Computed values

Q: What does AM05 give for ordered Ba0.5Sr0.5Se0.25Te0.75 (Cmmm, No. 65)?
A: The volume is 38 Å³ per atom.

Task: estimate the DFT-PBEsol result for Sn3Se4 (C2/m).
Answer: volume 27 Å³ per atom

Task: estimate the PET-MAD-S 1.6 (machine-learned potential) result for Mg3ZnS3Te (Pm).
Answer: volume 24 Å³ per atom

Q: What does SevenNet-0 (machine-learned potential) give for ordered YHf0.5Ti1.5Rh3 (I4mm, No. 107)?
A: The volume is 17 Å³ per atom.